PET-OMAD-S (machine-learned potential) gives CaZnAl in P4/nmm a shear modulus (VRH average) of 25.73 GPa, a modulus of elasticity (Hill average) of 64.59 GPa, an elastic tensor component C11 of 87.48 GPa, an elastic tensor component C12 of 11.43 GPa, an elastic tensor component C13 of 32.61 GPa and an elastic tensor component C33 of 67.32 GPa.

MACE-MPA-0+D3(BJ) (machine-learned potential) predicts that Na2PRb in Fm-3m, No. 225 has a shear modulus (VRH average) of 16.89 GPa, a modulus of elasticity (Hill average) of 43.11 GPa, an elastic tensor component C11 of 55.92 GPa, an elastic tensor component C12 of 20.25 GPa, an elastic tensor component C44 of 16.28 GPa and a polycrystalline Poisson's ratio ν (Hill average) of 0.277.

PET-OMAD-S (machine-learned potential) gives NbPd6Sb in P4/mmm, No. 123 a shear modulus (VRH average) of 58.02 GPa, a modulus of elasticity (Hill average) of 156.9 GPa, an elastic tensor component C11 of 243.9 GPa, an elastic tensor component C12 of 128.5 GPa, an elastic tensor component C13 of 151.0 GPa and an elastic tensor component C33 of 246.2 GPa.

PET-OMAD-S (machine-learned potential) gives ordered In0.5Al0.5Sb in Pmm2, No. 25 a shear modulus (VRH average) of 23.19 GPa, a modulus of elasticity (Hill average) of 59.51 GPa, a polycrystalline Poisson's ratio ν (Hill average) of 0.283, a theoretical Vickers hardness (Hv, empirical model) of 3.501 GPa, an aggregate compressional wave velocity VP of 3.901 km/s and a polycrystalline shear wave velocity of 2.144 km/s.